First-principles data

## cubic NSc, biaxial ε∥ = -3%, (110) plane
HSE06 results
computed smallest direct gap: 1.686 eV
strain energy per atom: 34.36 meV/atom
average in-plane normal stress (+ tensile, − compressive): -16.97 GPa
observed: unstrained NSc (rock-salt, Fm-3m): smallest direct gap 2.1 eV

## Cs2CdO2 [I4/mmm], on the lattice of Rb2CdO2
HSE06 results
computed smallest direct gap: 3.208 eV